InGaAlP3 (Imm2) was studied in PBEsol, where its formation energy per atom equals -0.38 eV/atom.

Mg2CdZnO4 (R-3m) was studied in RPBE, where its formation energy per atom equals -1.87 eV/atom.

Within PBEsol, Sr2ScNbO6 (P4/mmm) is found to have a formation energy per atom of -3.16 eV/atom.

BaSrZrHfO6 (F-43m) was studied in PBEsol, where its formation energy per atom equals -3.37 eV/atom.

AsTe (F-43m) was studied in r2SCAN+D3(BJ), where its formation energy per atom equals 0.55 eV/atom.

HgMnTe2 (Cm) was studied in PET-OMat-S+D3(BJ) (machine-learned potential), where its formation energy per atom equals -0.07 eV/atom.

Within PBE, Mg2Tm12V2Fe (I4/mmm) is found to have a formation energy per atom of 0.09 eV/atom.

Within PBE+D3(BJ), Sb4SeTe5 (P1) (remark: doubtful: it relaxed to a cell whose proportions differ from the given one's by over 8%) is found to have a formation energy per atom of -0.14 eV/atom.

Within PBE, SbNbO4 (Pmn2_1) is found to have a formation energy per atom of -2.06 eV/atom.

SrCaBi (I4/mmm) was studied in SevenNet-0 (machine-learned potential), where its formation energy per atom equals -0.72 eV/atom.

In2PAs (P-4m2) was studied in PBEsol, where its formation energy per atom equals -0.21 eV/atom.

MnNiZn2Te4 (Pmm2) was studied in PET-OMat-S (machine-learned potential), where its formation energy per atom equals -0.23 eV/atom.

Within PBE, TaSbO5 (I4mm) (remark: doubtful: it includes the strain energy of another functional's geometry) is found to have a formation energy per atom of -1.73 eV/atom.

AuSn3 (I4/mmm) was studied in MACE-MPA-0 (machine-learned potential), where its formation energy per atom equals 0.03 eV/atom.

Sr2ZrRuO6 (P4/mmm) was studied in LDA (remark: not the ground state; doubtful: it includes the strain energy of another functional's geometry), where its formation energy per atom equals -2.97 eV/atom.

Co-åkermanite (Ca2CoSi2O7) (FM) was studied in LDA (remark: doubtful: it includes the strain energy of another functional's geometry), where its formation energy per atom equals -2.88 eV/atom.

Within PBEsol, SrRuO3 (Cmcm) is found to have a formation energy per atom of -1.86 eV/atom.

Si5C4Ge (R3m) was studied in PBEsol, where its formation energy per atom equals -0.02 eV/atom.

CaCuGaP2 (I-4m2) was studied in PET-OMat-S (machine-learned potential), where its formation energy per atom equals -0.50 eV/atom.

zincblende magnesium sulphide was studied in PET-OMAD-S (machine-learned potential), where its formation energy per atom equals -1.42 eV/atom. As measured, MgS (Fm-3m) has a formation enthalpy of -346 kJ/mol (298.15 K).

InPOF5 (C2/m) was studied in PBE (remark: doubtful: it includes the strain energy of another functional's geometry), where its formation energy per atom equals -2.25 eV/atom.

BaCaCu2O4 (Amm2) was studied in PBEsol (remark: doubtful: it includes the strain energy of another functional's geometry), where its formation energy per atom equals -1.66 eV/atom.

Within rSCAN, PdNiSi2 (Pmn2_1) (remark: doubtful: it includes the strain energy of another functional's geometry) is found to have a formation energy per atom of -0.43 eV/atom.

Within PBE, Si2GeSn (P3m1) (remark: doubtful: it includes the strain energy of another functional's geometry) is found to have a formation energy per atom of 0.15 eV/atom.

Pb4Sn2S4TeSe (Amm2) was studied in PET-OMAD-S (machine-learned potential), where its formation energy per atom equals -0.44 eV/atom.

Ga5PAs4 (I-4) was studied in PBE, where its formation energy per atom equals -0.37 eV/atom.

ZrTiN2 (R-3m) was studied in r²SCAN (remark: doubtful: it includes the strain energy of another functional's geometry), where its formation energy per atom equals -1.93 eV/atom.

AgCuIn2S4 (I-4) was studied in r²SCAN (remark: doubtful: it includes the strain energy of another functional's geometry), where its formation energy per atom equals -0.62 eV/atom.

MoPdGe (P4/nmm) was studied in WC, where its formation energy per atom equals -0.13 eV/atom.

Within PBE, PbSn4Se5 (I4/mmm) is found to have a formation energy per atom of -0.46 eV/atom.

Within PET-OMat-S (machine-learned potential), HfNb2CN2 (P-3m1) is found to have a formation energy per atom of -1.13 eV/atom.

A two-dimensional structure of SnZrS2Se2 was studied in r²SCAN, where its formation energy per atom equals -0.98 eV/atom.